First-principles data

compound	symmetry	system	functional	remark	result
Mg2ZnO3	P-6m2	-1% biaxial strain in the (0001) plane	rigid-ion Morse (force field)	-	V/N 11 A^3/atom
TaNb2Se6H3	Cm, no. 8	-	SevenNet-0+D3(BJ) (machine-learned potential)	without LO-TO splitting	highest optical phonon frequency at Γ 1230 cm-1
NaGaH4	Cmcm	-	HSE06	doubtful: it includes the strain energy of another functional's geometry	ΔH_f -0.1 eV per atom
MgZnO2	I41/amd, no. 141	at p = 7.5 GPa	r2SCAN	-	dilatation ΔV/V -3.765 %